We ran GGA-PBEsol on B₂AsSb [P3m1, #156] and found that its elastic constant C33 is 317.1 GPa, its elastic constant C44 is 83.65 GPa, its Poisson's ratio (Hill average) is 0.167, its Vickers hardness (empirical estimate) is 15.47 GPa, its longitudinal speed of sound in a polycrystal is 6.672 km/s and its transverse speed of sound in a polycrystal is 4.220 km/s.